Task: estimate the r2SCAN result for fcc Rh(111) with 8.0 × 10¹⁴ N atoms/cm², randomly deposited and annealed (2-sample average, 100 Å² lateral cell).
Answer: mean Rh-N bond length between added atoms and the substrate 1.89 Å